r²SCAN+rVV10 gives Ti(NMe2)4 adsorbed on bare Ge(100), with buckled dimers (p(2×2)) (coverage 0.78 × 10¹⁴ cm⁻², molecular state) an E_def(surface) of 0.63 eV, a ΔE_def of the adsorbate of 2.62 eV, an interaction energy (E_int) of the distorted fragments, adsorbate and surface of -5.49 eV and an adsorption energy contribution from nonlocal vdW correlation of -0.85 eV.
DD-RSH-CAM predicts that W-site Pb in 2H-tungsten diselenide (remark: spin-orbit coupling matters here, and is left out) has an E(0/−) - E_VBM of 0.61 eV, an E_CBM - E(0/−) of 0.90 eV, an E(−/2−) - E_VBM of 1.11 eV and an E_CBM - E(−/2−) of 0.40 eV.
B3LYP-D4/C-PCM gives the intermediate in the aqueous cleavage of the Ge-Ge bond of GeH(GeH3)(OH)-GeH3 (a cluster model of germanium) by water (3 further explicit waters, in pure water, direct path with no adduct; at this point: with the bond broken and a new group on the center) a distance between the central Ge and the leaving Ge of 4.187 Å.
ωB97M(2)//PBE0-D3(BJ) gives the gas-phase reaction LaCp2(OH) → LaCp2 + OH (remark: not checked against measurements) a bond strength as the dissociation enthalpy at T = 298 K of 517.7 kJ mol⁻¹.
CCSD(T)//ωB97X-D3(BJ) predicts that O⁻ formation from gaseous RuO2H2 by electron-induced ion-pair dissociation, leaving a rearranged Ru(O)H2⁺ fragment (remark: not checked against measurements; some of this molecule's thresholds have a large triples correction) has a thermochemical threshold at 0 K of 12.39 eV.
ωB97M-V//ωB97X-D3(BJ) gives Cl⁻ formation from gaseous Si3Cl8 by electron-induced ion-pair dissociation, leaving a rearranged SiCl3SiClSiCl3⁺ fragment (parent molecule: octachlorotrisilane) (remark: not checked against measurements) a thermochemical threshold at 0 K of 8.34 eV.
LAK predicts that Cu2LiSi (Fm-3m, cubic) (geometry optimized at the r²SCAN level) has a mean Fermi velocity vF of 11.1 ×10⁵ m/s.
PBEsol on HSE06 geometries gives O-site N in anatase titanium dioxide (charge 0, spin 1/2, about C2v symmetry, nucleus: O with 3 Ti at 1.93 to 1.99 Å, 2.75 Å from the atom with the most spin, mean of 4 alike) (remark: this charge is never the stable one) an a_iso(¹⁷O) of -8.22 MHz, an axial component of the ¹⁷O hyperfine tensor, (A∥ − A_iso)/2 of -7.40 MHz, a ¹⁷O CQ of -0.78 MHz and a Voronoi spin population of the atom of 0.048 electrons.